DFT results

Q: What does DFT-r2SCAN give for NiNb2N4 in P-1, #2?
A: The formation energy from the elements is -0.7 eV atom⁻¹.

Q: What does DFT-r2SCAN give for Mn3N in Amm2, #38?
A: The formation energy from the elements is -0.3 eV atom⁻¹.
In the lab, Mn3N (phase not stated) shows a formation enthalpy of -31.2 kcal/mol (298 K).

Task: estimate the DFT-r2SCAN result for Ti3NbFe8Sn4 in Pm-3m, #221.
Answer: formation energy from the elements -0.1 eV atom⁻¹

Q: What does DFT-r2SCAN give for Zr3MoN6 in P2_1/m, #11?
A: The formation energy from the elements is -1.3 eV atom⁻¹.

Q: What does DFT-r2SCAN give for B-vanadia in C2/c, #15?
A: The formation energy from the elements is -2.4 eV atom⁻¹.
Measurements on V2O5 (orthorhombic, Pmmn) find a formation enthalpy of -1551 kJ/mol (298 K).

Q: What does r²SCAN+rVV10 give for CoGaNbS4 in Pm, #6?
A: The formation energy from the elements is -0.9 eV atom⁻¹.

Q: What does DFT-r2SCAN give for Ni2Pd3Au in Pmma, #51?
A: The formation energy from the elements is 0.0 eV atom⁻¹.

Q: What does r²SCAN+rVV10 give for InGeSb in C2/m, #12?
A: The formation energy from the elements is 0.0 eV atom⁻¹.

Q: What does DFT-r2SCAN give for Ba3Zn3Bi4 in C2/c, #15?
A: The formation energy from the elements is -0.7 eV atom⁻¹.

Q: What does DFT-r2SCAN give for Zr3O in Cmmm, #65?
A: The formation energy from the elements is -1.5 eV atom⁻¹.

Task: estimate the r²SCAN+rVV10 result for Nb2Fe3Zn in P6_3/mmc, #194.
Answer: formation energy from the elements -0.1 eV atom⁻¹

Q: What does r²SCAN+rVV10 give for Ge2TeS6 in C2, #5?
A: The formation energy from the elements is -0.2 eV atom⁻¹.